Simulation summary

baddeleyite-type HfO2, Mo_{i}, spin magnetic moments of 2 and 1 μB in charge states +2 and +1, respectively, metastable in charge state +1 | DD-r2SCAN + one-dimensional multiphonon theory with HSE06 coupling (remark: other routes probably dominate; depends on where the coupling is taken; such values missed their lab check badly, and real capture can be far faster) | direct multiphonon capture cross-section at 300 K (electron capture at charge +2): 6.9e-23 cm²